Calculated properties

Y4RuGa12 in Im-3m by r²SCAN -> average partial charge on yttrium by Bader partitioning 1.56 e, average partial charge on ruthenium by Bader partitioning -0.88 e, average partial charge on gallium by Bader partitioning -0.45 e
intermetallic Sc2HfNi3 in No. 65 by r²SCAN -> interband contribution to ε_2 at 3 eV 12, interband contribution to ε_2 at 5 eV 12
Na3Ca2NpSe6 (sodium calcium neptunium selenide) in No. 12 by r²SCAN+rVV10 shifted to the HSE06 gap -> calculated absorption edge offset above E_g 0.31 eV, lowest photon energy with direct absorption coefficient α_dir ≥ 10 μm⁻¹ 1.89 eV, optical absorption coefficient for vertical transitions at a wavelength of 589 nm 15 per μm, ideal solar cell efficiency η (thickness L = 0.5 μm, direct absorption) 23.7 %
KPHSe3 in No. 12 by r²SCAN+rVV10 -> main component V_zz of the EFG tensor at K 0.39 ×10²¹ V/m², K-site field-gradient asymmetry parameter 0.58, size of the K NMR quadrupolar coupling C_Q 0.562 MHz, highest zero-field quadrupole resonance frequency of the K nuclei 0.296 MHz, main component V_zz of the EFG tensor at P -1.38 ×10²¹ V/m², P-site field-gradient asymmetry parameter 0.47
intermetallic La3Au2Zn3 in No. 63 by r²SCAN -> width of the hyperbolic region 0.00 eV, average interband ε₂ between 800 and 2500 nm 51
intermetallic Sc4Zr5 in No. 139 by r²SCAN -> V/N 23.7 Å³ per atom
Ca3MgAu2 in Immm by r²SCAN -> visible transmittance T_vis at a film thickness of 10 nm 37 %, width of the hyperbolic region 0.00 eV, average interband ε₂ between 800 and 2500 nm 39
CaMg10Ag2 in Fmmm by r²SCAN -> N_3d(E_F) of Ca in states/(eV·Ca atom) 1.26, N_4d(E_F) of Ag in states/(eV·Ag atom) 0.043
Pd4Cu3Au in Pmma by r²SCAN -> interband contribution to ε_2 at 0.5 eV 44, interband contribution to ε_2 at 0.75 eV 49, interband contribution to ε_2 at 1 eV 39, interband contribution to ε_2 at 1.25 eV 32, interband contribution to ε_2 at 1.5 eV 25, interband contribution to ε_2 at 2 eV 17
TiPd2Au in Pmmn by r²SCAN -> average partial charge on titanium by Bader partitioning 1.59 e, average partial charge on palladium by Bader partitioning -0.45 e, average partial charge on gold by Bader partitioning -0.68 e
intermetallic Ba3Pd8Ag in No. 160 by r²SCAN -> DOS at E_F 0.50 per eV per atom
MnIrSi (manganese iridium silicide) in No. 189 by r²SCAN -> closest Ir–Si contact distance 2.39 angstrom, closest Mn–Si contact distance 2.60 angstrom